Simulation summary

Calculations on a neutral Fe monovacancy in C15 YbFe₂ (24-atom simulation cell, Yb-rich chemical potentials) with PBEsol (remark: doubtful) yield a formation energy of 1.8 eV.
With AM05, we obtain for a neutral Cu-on-Ni antisite in TiNi2Cu (P4/mmm) (32-atom cell, from the pure elements) (remark: doubtful: it includes the strain energy of another functional's geometry) a formation energy of 0.6 eV.
With SevenNet-l3i5 (machine-learned potential), we obtain for a neutral Mg monovacancy (site 1 of 3) in MgZnO₂ (Cm) (36 atoms per supercell, pure elements as reference) a formation energy of 7.9 eV.
Calculations on a neutral In vacancy (site 3 of 5) in In5AlN5As (P1) (24-atom cell, from the pure elements) with PBEsol (remark: doubtful: a missing or small moment may come from starting with too little spin, or none) yield a formation energy of 4.7 eV.
With r²SCAN, we obtain for a neutral H interstitial in HfSeTe (C2/m) (36-atom cell, from the pure elements) (remark: doubtful: it includes the strain energy of another functional's geometry) a formation energy of 1.1 eV.
Calculations on a neutral Cu monovacancy in Hf₄RhCu (P4/mmm) (24 atoms per supercell, pure elements as reference) with mBEEF (remark: doubtful: it includes the strain energy of another functional's geometry) yield a formation energy of 1.5 eV.
Calculations on a neutral Ca monovacancy in CaRuPd₂Ga₄ (R3̄m) (32 atoms per supercell, pure elements as reference) with HSE06 (remark: doubtful: it includes the strain energy of another functional's geometry) yield a formation energy of 2.9 eV.
Calculations on a neutral O monovacancy (site 5 of 6) in Bi₄V₂O₁₁ (P1̄) (34 atoms per supercell, pure elements as reference) with optB88-vdW (remark: doubtful: it includes the strain energy of another functional's geometry) yield a formation energy of 4.8 eV.
Calculations on a neutral Cu-on-Mn antisite defect in MnCu₃Te₄ (P4̄3m) (32 atoms per supercell, pure elements as reference) with PET-OMat-S (machine-learned potential) yield a formation energy of 0.9 eV.
Calculations on a neutral O monovacancy (next to 1 V) in Sr₄MoVO₈ (Cmmm) (28 atoms per supercell, pure elements as reference) with optPBE-vdW (remark: doubtful: it includes the strain energy of another functional's geometry) yield a formation energy of 5.9 eV.
Calculations on a neutral As-on-S antisite defect (6-fold site) in Bi₄As₂S₃ (P3̄m1) (36 atoms per supercell, pure elements as reference) with rVV10 yield a formation energy of 1.6 eV.
With r²SCAN, we obtain for a neutral Pd interstitial in Pd2AgSn (P4/mmm) (32-atom cell, from the pure elements) a formation energy of 2.4 eV.